Simulation summary

DFT-r2SCAN predicts that monoclinic Si4 Ti3 Y2(001) [P2$_{1}$/c, monoclinic] (half a layer of Ti termination above Y) has a workfunction of 3.4 eV.
DFT-r2SCAN gives orthorhombic Al1 Au2 Ba1(100) [Pnma, orthorhombic] (Al termination above Ba) a workfunction of 3.4 eV.
DFT-r2SCAN predicts that orthorhombic Cu1 Pd1 Rh1 S4(011) [Imma, orthorhombic] (half a layer of Pd termination above Cu) has a workfunction of 5.2 eV.
DFT-r2SCAN predicts that the (001) surface of La2CP [P1] (ending in half a plane of La over C) has a workfunction of 2.0 eV.